Computed values

We ran GW (G0W0@PBE) on ordered Zr0.5Hf0.5O2 (P4/mmm) and found that its calculated lowest direct bandgap is 4.739 eV.
When MoSeTe (P-6m2) is calculated with rev-vdW-DF2, the volume is 23.0 Å3/atom.